Calculated properties

H$_3$PO$_4$ attack on a Sn(OH)$_3$-OSn(OH)$_3$ cluster representing SnO$_2$ with Sn–O bond rupture in aqueous medium, extra explicit waters: 4, etchant: 1 M, path: new group binds to the metal first by ωB97M-V/SMD//B3LYP-D4 (remark: this method missed its lab check; no saddle was found, so a constrained structure stands in for it; includes the metal's uptake of water; the metal may hold too few waters; forms with a further bridge, which can be much lower, were left out) → ΔE$_{elec}$ of the Sn–O bond-breaking transition state TS2 vs. separated reactants -159.0 kJ mol⁻¹
gaseous ethyldimethylamine (NEtMe2), C atom (bonded to 3 H and C), free molecule by CCSD(T) with a fixed core hole on r²SCAN+rVV10 geometries → XPS chemical shift of C 1s vs. C bonded to 4 H in CH$_4$(g) -0.33 eV
interstitial H near the SiO$_2$/Ge(001) interface, 0.4 Å inside a-SiO$_2$ from interface 2, O coordination number 1 (q = +1) and 1 (q = -1) by HISS (remark: one site in one model; one charge is only metastable; the H stays a proton, with its electrons on the stack's own atoms; the same calculation in HSE06 missed its lab check) → E$_t$ − E$_v$ (+1/0), Ge 1.15 eV
a single In adatom at an A step (with a square microfacet) of Cu(111) by r²SCAN+rVV10 → E(step foot) − E(terrace) -0.596 eV
the aqueous cleavage of the Si-O bond of Si-OH at a corner of the cage Si4O6, whose other corners bear H (a cluster model of SiO2) by water (helped by H3PO4), 3 further explicit waters, etchant at 1 mol/L, associative path by ωB97M-V/C-PCM//B3LYP-D4 (remark: this method missed its lab check; a structure keeps a stray imaginary mode) → largest free energy barrier at 25 °C measured from the reactants or any preceding minimum 66.6 kJ mol⁻¹, log10 of the per-bond transition state theory rate in s⁻¹ at 25 °C in 1 M etchant 1.1
LiRh$_3$ [Imm2] by LAK (remark: not checked against measurements) → ballistic conductance per unit area across the (111) plane 1.32 ×10¹⁵ S/m², average Sharvin conductance per unit area over all plane orientations 1.16 ×10¹⁵ S/m²
amorphous multicomponent oxide with In, Ga and Zn cations in a mole ratio of 10:1:1, In atom (bonded to 6 O; 2.72 Å from the defect) at interstitial H (charge +1; as a hydroxyl; nearest metals In at 2.4 Å, In at 2.6 Å, In at 2.7 Å, In at 2.8 Å and In at 3.1 Å) by DFT-r2SCAN (remark: not checked against measurements; a learned potential made the glass; without the cell's charged background, about 0.2 eV higher per unit of positive charge; with the core hole its sign may differ) → initial-state contribution to the In 1s binding energy shift from the average over In atoms in the defect-free film 0.02 eV, initial-state chemical shift of the In 1s XPS binding energy from the same atom's defect-free value 0.14 eV
bromine-terminated silicon (100) in the 2×1 reconstruction (one Br at each end of every dimer), one impact of a neutral 25 eV Kr atom, θ$_i$ = 0°, b = 0.93 Å from Br at +2.1 Å and 0.70 Å from Si at 0 Å relative to the top, T$_{slab}$ = 0 K, depth positive below the host's top atom and negative above by r²SCAN molecular dynamics (remark: one trajectory, not a mean) → E$_{kin}$,slab(t = 1.3 fs) 0.00 eV, E$_{kin}$,slab(t = 9.8 fs) 0.00 eV, E$_{kin}$,slab(t = 18.4 fs) 0.01 eV, E$_{kin}$,slab(t = 27.3 fs) 0.19 eV, E$_{kin}$,slab(t = 37.7 fs) 3.89 eV, E$_{kin}$,slab(t = 53.6 fs) 14.46 eV
the reaction HCHO* → HCO* + H* on Ru(0001) precovered with 1.3 PhEt per nm², 1.59 nm² cell, PhEt: ethylbenzene by rev-vdW-DF2 (remark: this method missed its lab check on clean surfaces' barriers; an adsorbed state may be short-lived) → reverse E$_a$ relative to isolated adsorbed products 0.60 eV
initially clean, siloxane-terminated α-quartz SiO$_2$(0001) with 7.0 O/nm² replaced by Cl (2 Cl per O), A = 1.44 nm² per surface cell by r²SCAN+rVV10 (remark: a rebuilt layer, which a real surface needn't reach) → pre-modification mean Bader charge, lifted surface Si bonded to 3 added Cl 3.35 e, Bader charge after modification (mean), lifted surface Si bonded to 3 added Cl 3.13 e, ⟨d(Si–O)⟩ before modification (unbroken back bonds, lifted surface Si bound to 3 added Cl) 1.610 Å, mean d(Si–O) of intact back bonds after modification (lifted surface Si bearing 3 added Cl) 1.616 Å
reaction Al(Cp)* → Al* + (Cp)* on Al/Ru-terminated RuAl(110) by harmonic transition-state theory on r²SCAN+rVV10//rev-vdW-DF2 (remark: the same calculation in rev-vdW-DF2 missed its lab check on barriers; the slab's lower magnetic state isn't used) → common logarithm of the rate constant of the back reaction in s⁻¹ per site, at 300 °C and unit coverages 6.2, log10 of the reactive uptake coefficient per gas-surface collision at T = 300 °C 0.0
clean Mo(110), Si atom (bonded to 2 H, and to 4 Mo of the surface) of intact adsorbed SiH2, adsorption density 0.89 nm⁻² by r²SCAN+rVV10 (remark: at best metastable, as a reacted form is lower) → d$_{min}$(Si–H) 1.49 Å, maximum bond distance r$_{max}$(Si–H) 1.71 Å, closest Si–Mo contact distance to the surface 2.47 Å, Si-Mo bond length to surface (max) 2.93 Å, height z (z = 0 at the top heavy atom of the adsorbate-free surface) 1.9 Å